Simulation summary

| formula | space group | case | functional | result |
|---|---|---|---|---|
| K4Ag2SbBi | Amm2 | - | PBE | lattice parameter a 6.416 angstrom; unit-cell edge length b 10.68 angstrom; c 8.402 angstrom; density 4.055 g cm⁻³; ⟨dNN⟩ 3.185 angstrom; average distance from K to its 15 nearest neighbors 3.963 angstrom |
| NbTaC | P2/m | - | PBE | lattice parameter a 4.973 angstrom; unit-cell edge length b 3.130 angstrom; c 10.85 angstrom |
| MoTaS4 | P-6m2 | Cl substitutional on S (next to 3 Mo), 25% Cl | PBE+D3(BJ) | lattice parameter a 3.229 angstrom; c 12.12 angstrom; average bond length at the dopant site (3 nearest neighbors) 2.551 angstrom; change in cell volume per atom 1.128 % |
| PtNi | R-3m | - | PBEsol | lattice parameter a 2.677 angstrom; c 12.56 angstrom; density 16.21 g cm⁻³; ⟨dNN⟩ 2.603 angstrom; separation of the closest pair of atoms 2.603 angstrom |
| Mo2STe3 | Imm2 | Bi substituting for Te (site 3 of 3), 16.7% Bi | r²SCAN+rVV10 | lattice parameter a 3.400 angstrom; unit-cell edge length b 28.90 angstrom; c 5.920 angstrom; average bond length at the dopant site (3 nearest neighbors) 2.899 angstrom; change in cell volume per atom 0.609 % |
| GaInPt | F-43m | Ag substitutional on In, 1 in 8 | PBEsol | lattice parameter a 6.154 angstrom; average bond length at the dopant site (4 nearest neighbors) 2.692 angstrom; change in cell volume per atom -0.612 % |
| Ge2Si3 | Cm | Ga substitutional on Si (site 3 of 6), 1 in 18 | PBEsol | lattice parameter a 13.01 angstrom; unit-cell edge length b 3.913 angstrom; c 9.592 angstrom; average bond length at the dopant site (4 nearest neighbors) 2.416 angstrom; change in cell volume per atom 0.563 % |
| Ni3LiNa2O6 | P-1 | - | PBEsol | lattice parameter a 2.985 angstrom; unit-cell edge length b 6.061 angstrom; c 6.613 angstrom; density 4.819 g cm⁻³; ⟨dNN⟩ 1.967 angstrom; separation of the closest pair of atoms 1.877 angstrom |
| Ti3SiO8 | P-4m2 | As substituting for O (next to 2 Ti), 1 in 16 | PBEsol | lattice parameter a 5.754 angstrom; c 8.430 angstrom; average bond length at the dopant site (2 nearest neighbors) 2.388 angstrom; change in cell volume per atom 4.033 % |
| Ge3Si | R3m | - | LDA | lattice parameter a 3.939 angstrom; c 19.28 angstrom; density 4.728 g cm⁻³; ⟨dNN⟩ 2.398 angstrom; d_min (non-H atoms only) 2.385 angstrom |
| Mg2SiO4 | Fd-3m | Al substituting for Si, 1 in 4 | PBEsol | lattice parameter a 8.130 angstrom; average bond length at the dopant site (4 nearest neighbors) 1.793 angstrom; change in cell volume per atom 1.984 % |
| SnSi2O6 | C2 | - | PBE | lattice parameter a 9.356 angstrom; unit-cell edge length b 4.961 angstrom; c 5.762 angstrom; density 3.364 g cm⁻³; ⟨dNN⟩ 1.676 angstrom; cell angle beta (conventional cell) 90.66 deg |